{"compound": "F1 K1", "space_group": "Fm-3m, no. 225", "method": "GW (G0W0 from PBE)", "computed bandgap energy [eV]": 9.89, "experimental value": "band gap = 11.0 eV"}